{"compound": "GeO₆Si₂", "space_group": "C222, no. 21", "system": "biaxially strained by +1.6% in the (001) plane", "method": "PBE", "remark": "doubtful: it includes the strain energy of another functional's geometry", "energy relative to the unstrained structure [meV per atom]": -1.981}
{"compound": "HfN₄Ti₂Zr", "space_group": "R3m, no. 160", "system": "biaxially strained by +3% in the (0001) plane", "method": "PET-OMAD-S (machine-learned potential)", "energy relative to the unstrained structure [meV per atom]": 22.11, "mean in-plane stress σ_∥ (positive = tensile) [GPa]": 11.11}
{"compound": "La2YLuO6", "space_group": "Pm", "system": "-1.2% uniaxial strain along [010]", "method": "PBE", "energy relative to the unstrained structure [meV per atom]": 0.187, "uniaxial stress (+ tensile, − compressive) [GPa]": -0.249}
{"compound": "niobia (Nb₂O₅)", "space_group": "P2₁/m, no. 11", "system": "-1.2% strain applied along the [100] axis", "method": "PET-OMAD-S+D3(BJ) (machine-learned potential)", "energy relative to the unstrained structure [meV per atom]": 0.762, "uniaxial stress (+ tensile, − compressive) [GPa]": -1.879}